First-principles data

PBEsol gives CoFe2Ni [I-4m2] (-2.4% strain applied along the [110] axis) a mean strain normal to the load axis of 0.697 %.
LDA predicts that Li7O6Ta [R3] (-1.5% strain applied along the [0001] axis) has a mean strain normal to the load axis of 0.464 %.